First-principles data

[HSE06] ZrTi4Mn (C2/m), Ta substituting for Zr, 16.7% Ta: density of states within about 0.4 eV of the Fermi energy = 0.555 states/eV per atom